Computed values

4H-SiC (P63mc), Ge on C's site, 4H polytype, hexagonal (h) C site, charge +1, 1 unpaired electron, no free-carrier scattering, averaged over directions; PBEsol (partly with r2SCAN force constants) + T-matrix and Boltzmann transport (remark: the same calculation in r2SCAN missed its lab check on dopants that give free carriers; the defect's scattering is probably a little low; leaves out scattering by the defect's spin or reorientation; rough, as its electronic state depends on the k-points; sensitive to a small gap between the defect's levels); defect concentration giving Δκ_L/κ_L,0 = −10% at 300 K: 1.2e+18 cm⁻³; defect concentration giving Δκ_L/κ_L,0 = −50% at 300 K: 3.1e+19 cm⁻³
Gd in place of Hf at the 180° domain wall on (100) in polar orthorhombic (Pca21) HfO2, with the tetragonal pattern kept and the polar layers in register, charge -1, defect at (0.5, 0, 0.5) of the non-polar parent's cell, one defect per 51 Å² of wall, wall moving with oxygen staying in its cation tetrahedron; HSE06 on r2SCAN+rVV10 geometries (remark: not checked against measurements; depends on the cell's width); activation energy for motion of an equal area of pristine domain wall: 0.337 eV